Computed values

formula  symmetry  functional  remark  semilocal E_g(surface)/E_g(bulk) [%]
MgGeP₂ (magnesium germanium diphosphide)  I-42d  derived from a search for surface states (r2SCAN+rVV10)  may differ on a face or cut of like energy  70
InAl₂P₃  Cc  derived from a search for surface states (r2SCAN)  may differ on a face or cut of like energy  83
Zn₄Te₃Se  P-43m  derived from a search for surface states (r2SCAN+rVV10)  -  100
ZnInPSe  R3m  derived from a search for surface states (r2SCAN+rVV10)  -  100
HfSnO₄  P2/c  derived from a search for surface states (r2SCAN)  may differ on a face or cut of like energy  68
BaCaTi₂O₆  P4/mmm  derived from a search for surface states (r2SCAN)  may differ on a face or cut of like energy; the crystal distorts in a learned potential  97
In₂AlP₃  Cc  derived from a search for surface states (r2SCAN+rVV10)  may differ on a face or cut of like energy  82
Cu₂GaAlS₄  I-4  derived from a search for surface states (r2SCAN)  may differ on a face or cut of like energy  100
CuPt-ordered InGaP₂  -  derived from a search for surface states (r2SCAN+rVV10)  may differ on a face or cut of like energy  100
cubic PbZrO3  Pm-3m  derived from a search for surface states (r2SCAN)  a learned potential puts a cut that couldn't be used 0.29 J/m² lower; the crystal distorts in a learned potential  80
BaTbAgS₃  C2/m  derived from a search for surface states (r2SCAN)  4f levels left out  100
YGaN₂  Pna2₁  derived from a search for surface states (r2SCAN)  may differ on a face or cut of like energy  87